First-principles data

PBEsol on r²SCAN geometries predicts that an interstitial Au in organosilicate glass (SiCOH) with CH2 making up a quarter of the inter-silicon bridges (charge state q = +1, electron chemical potential at midgap, average over the cells' most stable sites) (remark: not checked against measurements; the glass is a bond-switching model) has a formation energy in the Au-rich limit (bulk Au reference) of 3.51 eV and a formation energy with μ_Au set to the energy of an isolated Au atom of -0.22 eV.

PBEsol on r²SCAN geometries gives an extra Mg atom in borophosphosilicate glass with three B and two P to 14 Si (charge +2, Fermi level at mid-gap, mean over cells' lowest sites) (remark: not checked against measurements; the glass is a bond-switching model) a formation energy in the Mg-rich limit (bulk Mg reference) of -1.07 eV and a formation energy with μ_Mg set to the energy of an isolated Mg atom of -2.78 eV.

PBEsol on r²SCAN geometries predicts that an interstitial Rh in organosilicate glass (SiCOH) with CH2 making up a quarter of the inter-silicon bridges (charge state q = +2, electron chemical potential at midgap, average over the cells' most stable sites) (remark: not checked against measurements; the glass is a bond-switching model) has a formation energy in the Rh-rich limit (bulk Rh reference) of 7.20 eV and a formation energy with μ_Rh set to the energy of an isolated Rh atom of 0.53 eV.

r²SCAN+rVV10 predicts that one NO molecule in organosilicate glass (SiCOH) with one methyl group to each Si (modelled as Si22C22O33H66) (at one cell's lowest site, centred 2.16 Å from the nearest atom of the undisturbed glass, closest contact N to H 2.45 Å) (remark: not checked against measurements; the glass is a bond-switching model; the search can miss sites where the gas takes an electron or reacts) has an energy of solution from the gas phase (negative if energetically favourable) of -0.24 eV and a ZPE correction to E_sol of 0.02 eV.

HSE06 on r²SCAN geometries gives an Ni atom inserted into amorphous Zn2SiO4 (for q = 0, averaged over cells with only the lowest-energy site of each counted) (remark: not checked against measurements; a learned potential made the glass; charge or spin leaves the guest in some cells; an electronic state is unsure) a formation energy with μ_Ni set to the energy of an isolated Ni atom of -2.09 eV.

RPBE on r²SCAN geometries predicts that Cd on Si's site in ZrSi2 (Cmcm) (the lowest of the inequivalent sites, rich limits set by the pure elements or spontaneous vacancies, ignoring other compounds) (remark: not checked against measurements) has a Cd impurity formation energy in the Zr-rich limit, referenced to bulk Cd of 0.03 eV and a Cd impurity formation energy in the Si-rich limit, referenced to bulk Cd of 0.86 eV.

HSE06 on r²SCAN geometries predicts that an Zr atom inserted into amorphous Si3N4 (charge state q = +3, electron chemical potential at midgap, average over the cells' most stable sites) (remark: not checked against measurements; a learned potential made the glass; the guest binds to a flaw of the glass in some cells) has a formation energy with μ_Zr set to the energy of an isolated Zr atom of -4.64 eV.

PBEsol on r²SCAN geometries gives a tin-for-aluminum substitution (Sn_Al) in rhodium aluminide (RhAl) (Pm-3m) (remark: not checked against measurements) a Sn impurity formation energy, referenced to bulk Sn and bulk Al of 2.20 eV.

r²SCAN+rVV10 on rescaled r²SCAN geometries gives P trapped at a vacancy of Co in CoAl (Pm-3m) (P next to 8 Al and 6 Co, including the vacancy's formation, P taken from PH3 with release of H2, removed Co referred to the pure element) (remark: not checked against measurements; run without spin, though r2SCAN would give the crystal moments) a dissolution energy neglecting zero-point vibrations of 2.53 eV and a ZPE-corrected solution energy (ZPE from r2SCAN) of 2.34 eV.

r²SCAN+rVV10 on rescaled r²SCAN geometries predicts that B bound to the Ti vacancy in TiAlN2 (I41/amd) (3-fold N-coordinated B, single Al-on-Ti antisite, vacancy formation counted, reference states α-rhombohedral B and elemental Ti) (remark: not checked against measurements) has a dissolution energy neglecting zero-point vibrations of 4.10 eV.

r²SCAN gives a germanium interstitial defect (Ge_i) in tantalum nitride (TaN) (P-62m) (remark: not checked against measurements; may not be converged with the cell's size; it pushes an atom of N off its site) a Ge defect formation energy (reference: elemental bulk Ge) of 7.68 eV.

PBEsol on r²SCAN geometries predicts that a copper-for-nickel substitution (Cu_Ni) in trinickel silicide (Ni3Si) (Pm-3m) (rich limits from the elemental reference phases or the onset of spontaneous vacancy formation, neglecting secondary compound phases) (remark: not checked against measurements) has a Cu impurity formation energy in the Ni-rich limit, referenced to bulk Cu of 0.44 eV and a Cu impurity formation energy in the Si-rich limit, referenced to bulk Cu of -0.27 eV.

r²SCAN gives an antimony-for-aluminum substitution (Sb_Al) in nickel monoaluminide (NiAl) (Pm-3m) (remark: not checked against measurements) a Sb impurity formation energy, referenced to bulk Sb and bulk Al of 2.19 eV.

r²SCAN predicts that an interstitial Ni in organosilicate glass (SiCOH) with CH2 making up a quarter of the inter-silicon bridges (charge state q = +2, electron chemical potential at midgap, average over the cells' most stable sites) (remark: not checked against measurements; the glass is a bond-switching model) has a formation energy in the Ni-rich limit (bulk Ni reference) of 5.29 eV and a formation energy with μ_Ni set to the energy of an isolated Ni atom of 0.70 eV.

r²SCAN gives interstitial Li in TiB2 (P6/mmm) (remark: not checked against measurements; may not be converged with the cell's size) a Li defect formation energy (reference: elemental bulk Li) of 6.39 eV.

PBEsol on rescaled r²SCAN geometries gives an argon interstitial defect (Ar_i) in ruthenium monosilicide (RuSi) (Pm-3m) (Ar replaces Si and the displaced Si goes off-lattice (lowest-energy site), 8 Ru/7 Si neighbours, vs. Ar gas) (remark: not checked against measurements; the small cell strains the interstitial, raising its energy) a dissolution energy neglecting zero-point vibrations of 13.18 eV and a ZPE-corrected solution energy (ZPE from r2SCAN) of 13.24 eV.